DFT results

a free-standing (110) film of 4 cation layers cut from rutile (P42/mnm) TiO2, 2×1 cell, with 1 NH3 taken up on each face per 38 Å² cell
functional: one-shot HSE06 on r2SCAN+rVV10 orbitals and geometries
remark: not checked against measurements; these methods wrongly put other TiO2 phases below rutile
ΔE vs. bulk rutile (P42/mnm) + free NH3 at 0 K: 27.5 meV per cation